First-principles data

Compound, Space group, System, Functional, Remark, Result, measured
Ge2Se3, R-3m, "Sb-for-Se substitution (Sb_Se) (6-fold site), sublattice concentration 1/21", r2SCAN+rVV10, -, unit cell dimension a 3.722 Å; unit cell dimension c 28.10 Å; average nearest-neighbor distance at the 6-coordinate dopant site 2.829 Å; change in cell volume per atom 1.483 %, -
Ba2TaN3, C2/c, "(001) surface, 19.7 Å film", DFT-PBEsol, -, ionization energy 3.7 eV, -
ScIn3S6, P2_1/m, "neutral vacancy on the S sublattice (V_S) (site 5 of 6), 40-site supercell", hybrid DFT (HSE06), -, theoretical largest gap near E_F 1.675 eV; theoretical E_gap (HOMO-LUMO) 0.000 eV, -
ordered In0.5Ga0.5As(11-20) slab, R-3m, film thickness 3.9 Å, hybrid DFT (HSE06), -, theoretical electronic band gap 0.0 eV, "bulk In0.5Ga0.5As (alloy, F-43m): band gap 0.81 eV"
Hf2PSe2, R-3m, "Zr-for-Hf substitution (Zr_Hf), sublattice concentration 1/14", HSE06+D3(BJ), -, density of electronic states g(E) within roughly 0.4 eV on either side of the Fermi level 0.236 states/eV per atom, -
NaAgF2, P6_3/mmc, "neutral vacancy on the Ag sublattice (V_Ag), 32-site supercell", DFT-PBEsol, -, total magnetic moment per cell 1.001 Bohr magnetons; highest spin moment of any atom 0.435 Bohr magnetons, -
cubic magnesium germanide, -, "Mo-for-Mg substitution (Mo_Mg), sublattice concentration 1/32", hybrid DFT (HSE06), doubtful: it includes the strain energy of another functional's geometry, substitution energy 2.6 eV, -
CaY2Cu, P4/mmm, "(110) surface, 7.4 Å film", DFT-PBEsol, -, electron work function 3.0 eV, -
ordered Mg0.5Hg0.25Zn0.25Se, I-42m, -, PET-OMat-S (machine-learned potential), -, atomic volume 27 A^3/atom, -
MgZn5O6, P-4m2, "neutral vacancy on the Mg sublattice (V_Mg), relative to the pure elements, supercell of 48 atoms", DFT-PBEsol, -, defect formation enthalpy ΔH_f 7.9 eV, -
Y3Fe4Ga4, I-42m, "neutral Ga-on-Fe antisite, 33-atom cell", hybrid DFT (HSE06), -, density of electronic states g(E) within roughly 0.4 eV on either side of the Fermi level 0.319 states/eV per atom; spin polarization ratio near the Fermi energy -14.62 %; highest spin moment of any atom 2.999 Bohr magnetons, -
Mo2ZnO4, P-1, "neutral Zn vacancy, 42-atom cell", BEEF-vdW, -, density of electronic states g(E) within roughly 0.4 eV on either side of the Fermi level 0.345 states/eV per atom, -
Mg3Pt2Sn2, P63/mmc, "Cu substituting for Mg (11-fold site), 1 in 18", HSEsol, -, density of electronic states g(E) within roughly 0.4 eV on either side of the Fermi level 0.262 states/eV per atom, -
Cs3Na5Te8, Cm, -, sX-LDA, "doubtful: the cells may differ in a second way, such as a distortion that only some of them made, so their differences needn't come from the stated change", theoretical electronic band gap 0.8 eV, -
Ga-III, I4/mmm, -, DFT (r2SCAN), -, unit cell dimension a 2.810 Å; unit cell dimension c 4.520 Å; density 6.489 g/cm^3; mean nearest-neighbour distance 2.810 Å; shortest interatomic distance 2.810 Å, "Ga (orthorhombic, Cmce): density 5.904 g/cm³ (302.8 K, solid)"
Sr2Pt3NiAl4, C222, -, BEEF-vdW, -, density of electronic states g(E) within roughly 0.4 eV on either side of the Fermi level 0.528 states/eV per atom, -
ordered Mg0.5Cd0.25Zn0.25Se(100) slab, I-42m, film thickness 14.8 Å, WC, -, electron affinity (EA) 5.3 eV, -
Ca4Bi2Sb, I-42d, "In-for-Bi substitution (In_Bi), sublattice concentration 1/8", DFT (r2SCAN), doubtful: the result may have an error that comes from the set-up or the analysis, average nearest-neighbor distance at the 8-coordinate dopant site 3.485 Å, -
Zr6CoSe2, P31m, "neutral Co-on-Zr antisite defect (Co_Zr) (14-fold site), 27-site supercell", PBEsol+DMFT, -, largest screened d-shell local moment in the paramagnetic phase 0.754 Bohr magnetons; highest instantaneous on-site magnetic moment of the d electrons 1.622 Bohr magnetons, -
Cu2NiSiO5, C2/m, "neutral native Ni interstitial (Ni_i), 36-site supercell", DFT (r2SCAN), -, total magnetic moment per cell 15.96 Bohr magnetons; highest spin moment of any atom 1.693 Bohr magnetons, -
HfVO4, P2/c, "neutral Hf-on-vanadium antisite defect (Hf_V), 24-site supercell", SCAN0, doubtful, theoretical largest gap near E_F 3.976 eV, -
LaScHfPt2, I-4m2, -, hybrid DFT (HSE06), -, c33 154.5 GPa; c44 14.20 GPa; polycrystalline Poisson's ratio ν (Hill average) 0.387, -
CaY3Si8, P-4m2, "neutral vacancy on the Y sublattice (V_Y) (site 2 of 2), relative to the pure elements, supercell of 48 atoms", r2SCAN+SOC, doubtful: it includes the strain energy of another functional's geometry, defect formation enthalpy ΔH_f 3.1 eV, -
Mn3Fe3Pt2Ni4, P2/m, "neutral Pt-on-Mn antisite (next to 4 Mn, 6 Ni and 2 Pt), 36-atom cell", DFT-PBEsol, -, mean outward relaxation of the nearest neighbours around the defect 0.026 Å; displacement d_max of the most displaced host atom 0.068 Å, -